Simulation summary

Compound  Symmetry  System  Method  net magnetization [μB/atom]
SrPbRu2O6  I-42m  -  PBEsol  0.34
Fe₂SiO₄  I4̄2m, tetragonal  at the lattice parameters of Cu₂SiO₄  PBE  1.14